Task: estimate the r2SCAN+rVV10 result for a surface Cu atom (bonded to 9 Cu, and to Sn of the adsorbate; 0.1 Å below the adsorbate-free surface's top heavy atom) beside reacted SnBr4 (split into Br2Sn (on Cu) and 2 × Br (on Cu)) on bare Cu(111) (coverage 1.14 per nm²) (remark: other products may be lower).
Answer: smallest bond length d(Cu–Cu) 2.45 Å, maximum bond distance r_max(Cu–Cu) 2.53 Å and Cu(surface)-Sn(adsorbate) bond distance 2.60 Å